First-principles data

crystal; system; theory; remark; result
(2×1)-reconstructed Si(100) surface with one Si–OH and one Si–H per dimer, all Si–OH on the same side of the row; "surface Si atom (bonded to 3 Si, and to Cl of the adsorbate; 1.6 Å below the adsorbate-free surface's top heavy atom) beside reacted SiHCl3 (split into Cl2H2OSi (with OH from the slab, with no bond to the surface) and Cl (on Si)), adsorbate coverage of 0.85 per nm²"; HSE06 ΔSCF on r2SCAN+rVV10 geometries; "its lab check passed, but had no case like this; other products may be lower"; "core-level Si 2p3/2 binding energy (from the vacuum level of the adsorbate-free surface, calibrated to one measured line) 104.73 eV; core-level Si 2p3/2 binding-energy shift (relative to the substrate's own line) 1.05 eV"
bare NiSi(010), in the setting Pnma, whose b is the shortest axis; Si atom (bonded to 3 H and N, and to 2 Ni of the surface) of intact adsorbed trisilylamine, coverage 0.89 per nm²; PBEsol ΔSCF on r2SCAN+rVV10 geometries; "its lab check passed, but had no case like this; the thin slab distorts; the surface is metastable, as it has a lower form; partly dissociated, with a bond stretched by over 18%; at best metastable, as a reacted form is lower"; "core-level Si 2p3/2 binding energy (from the Fermi level, calibrated to one measured line) 101.08 eV; core-level Si 2p3/2 binding-energy shift (relative to the substrate's own line) 1.31 eV"
amorphous SiO2 with 4.1 Si-CH3 per nm²; "Si atom (in Cl3Si; bonded to 3 Cl, and to O of the surface) of reacted SiCl4 (split into Cl3Si (on O) and Cl (on Si)), coverage 0.69 per nm²"; PBEsol ΔSCF on r2SCAN+rVV10 geometries; "its lab check passed, but had no case like this; one small patch, and a learned potential made the glass; other products may be lower"; "core-level Si 2p3/2 binding energy (from the vacuum level of the adsorbate-free surface, calibrated to one measured line) 108.39 eV; core-level Si 2p3/2 binding-energy shift (relative to the substrate's own line) 0.55 eV"
bare CoSi2(111), ending in a Si-Co-Si trilayer; "surface Si atom (bonded to 3 Co and 2 Si, and to Al of the adsorbate; level with the adsorbate-free surface's top heavy atom; one of 3 alike) beside reacted AlEt3 (split into C2H5Al (on Co and Si) and 2 × C2H5 (on Si)), coverage 0.91 per nm²"; RPBE ΔSCF on r2SCAN+rVV10 geometries; "its lab check passed, but had no case like this; other products may be lower"; "core-level Si 2p3/2 binding energy (from the Fermi level, calibrated to one measured line) 98.82 eV; core-level Si 2p3/2 binding-energy shift (relative to the substrate's own line) -0.68 eV"